DFT results

Q: What does PBEsol give for GeSi₅N₈ (space group Pm, monoclinic) (+2.4% strain along [001], no Poisson relaxation)?
A: The elastic strain energy is 7.566 meV/atom and the σ_uniaxial (tensile > 0) is 9.380 GPa.

Q: What does MACE-MPA-0+D3(BJ) (machine-learned potential) give for In₆P₃As₂Sb (space group P3m1, trigonal) (-1.5% isotropic strain within the (0001) plane)?
A: The elastic strain energy is 4.434 meV/atom and the average in-plane normal stress (+ tensile, − compressive) is -1.704 GPa.

Task: estimate the GFN1-xTB (tight binding) result for Ga₃AlO₆ (space group Cm, monoclinic) (+3% isotropic strain within the (001) plane).
Answer: elastic strain energy 15.33 meV/atom and average in-plane normal stress (+ tensile, − compressive) 7.101 GPa

Q: What does PBEsol give for ScCu₂GaO₄ (space group P3̄m1, trigonal) (+1.6% strain along [0001], no Poisson relaxation)?
A: The elastic strain energy is 3.790 meV/atom and the σ_uniaxial (tensile > 0) is 6.726 GPa.

Task: estimate the r2SCAN result for Cu₂InAlO₄ (space group C2/m, monoclinic) (under biaxial strain of +1% in the (001) plane, other dimensions fixed).
Answer: elastic strain energy 3.068 meV/atom and average in-plane normal stress (+ tensile, − compressive) 4.068 GPa

Q: What does LAK give for WGeSi (space group Cmcm) (+2% biaxial strain in the (010) plane)?
A: The elastic strain energy is 16.33 meV/atom and the average in-plane normal stress (+ tensile, − compressive) is 8.833 GPa.

Task: estimate the PET-OMat-S (machine-learned potential) result for anatase TiO₂ (space group I4₁/amd, tetragonal) ([001] axis strained uniaxially by -0.75%).
Answer: elastic strain energy 0.235 meV/atom and σ_uniaxial (tensile > 0) -0.859 GPa

Task: estimate the PET-OMAD-S (machine-learned potential) result for oP10-FeB₄ (-3% isotropic strain within the (010) plane).
Answer: elastic strain energy 21.18 meV/atom and average in-plane normal stress (+ tensile, − compressive) -17.22 GPa